| Compound | Space group | Case | Functional | Result | experimental value |
|---|---|---|---|---|---|
| Ga3AlAs3N | R3m, rhombohedral | - | DFT-LDA | cell volume per atom 19 Å3/atom | - |
| LaYO4 | P1, triclinic | - | TM | cell volume per atom 14 Å3/atom | - |
| FeNiAl2 | P4/mmm, tetragonal | with the lattice vectors of FePdAl2 | mBEEF | N(E) within ~0.2 eV of EF 0.387 states/eV per atom; average Fermi velocity 4.150 10⁵ m/s | - |
| ordered Mg0.5Cd0.5O | I-42d, tetragonal | - | r2SCAN meta-GGA | total (electronic + ionic) dielectric constant 8 | - |
| AlB3N4 | P-4m2, tetragonal | biaxial ε∥ = +3.6%, (001) plane | HSE06 hybrid DFT | calculated band gap 4.4 eV | - |
| BeOsGe | I4mm | - | r2SCAN meta-GGA | E_f -0.2 eV per atom | - |
| SiO2 | Ibam, orthorhombic | - | r2SCAN+D4 | calculated band gap 6.5 eV | SiO2 (amorphous): band gap = 9.1 eV |
| LiAgGeO3 | P212121, orthorhombic | - | r2SCAN meta-GGA | CBM effective mass 0.45 m₀ | - |